Computed values

4H-SiC, molybdenum substituting for silicon (MoSi), 4H polytype, quasi-cubic (k) Si site, neutral, 2 unpaired electrons, 1e20 defects/cm³ by HSE06 (partly with r2SCAN force constants) + T-matrix and Boltzmann transport (remark: the same calculation in r2SCAN missed its lab check; leaves out scattering by the defect's spin or reorientation; from a small supercell, whose images affect the defect strongly) => mean phonon-defect scattering rate from the mass change alone (2 THz) 0.50 ns⁻¹, mean phonon-defect scattering rate from the mass change alone (3 THz) 3.5 ns⁻¹, mean phonon-defect scattering rate from the mass change alone (4 THz) 19 ns⁻¹, mean phonon-defect scattering rate from the mass change alone (6 THz) 320 ns⁻¹, mean phonon-defect scattering rate from the mass change alone (8 THz) 91 ns⁻¹, mean phonon-defect scattering rate from the mass change alone (12 THz) 60 ns⁻¹